## AlBP2 in #26
PBEsol+D3(BJ) results
remark: doubtful: it includes the strain energy of another functional's geometry
mixing energy relative to BP and AlP in the P63mc structure: 204.8 meV/atom